First-principles data

When interstitial H near the interface of SiO2 on Si0.5Ge0.5(001) strained to Si (1.1 Å into the amorphous SiO2 from interface 2, bonded to 2 Si at charge +1, bonded to 1 Si at charge -1) is calculated with TASK (remark: one site in one model; shallow levels aren't counted; its rebonding leaves an atom further out short of a bond; its depth differs with its charge), the stable charge with the Fermi level at the VBM of Si0.5Ge0.5 is 0.00 e and the stable charge with the Fermi level at the CBM of Si0.5Ge0.5 is -1 e.
When a Ge vacancy near the pseudomorphic Si0.5Ge0.5/Si(001) interface (3.5 Å into the Si0.5Ge0.5 from interface 1) is calculated with TASK (remark: one site in one model; shallow levels aren't counted; a nearby site is lower; a lower state of another sort isn't counted), the stable charge with the Fermi level at the VBM of Si0.5Ge0.5 is 0.00 e and the stable charge with the Fermi level at the CBM of Si0.5Ge0.5 is -2 e.